compound	system	method	remark	reaction energy for substituting I for Si, consuming HI(g) and yielding ½ H2(g) and Si(s) [eV]	segregation energy relative to the equivalent site 5.3 Å below the surface (negative if this site is favored) [eV]
iodine incorporated at one Si lattice site 0.4 Å beneath the ZrSi2(021) surface (Si-terminated)	axes c < a < b, I relaxes off the site	r²SCAN+rVV10 on rescaled rev-vdW-DF2 geometries	the same calculation in rev-vdW-DF2 missed its lab check on pure metals	-1.74	-3.86